diamond (C), rhenium at a substitutional site (ReC), q = -1
functional: r2SCAN
isotropic on-site force constant of Re: 58.6 eV/Å²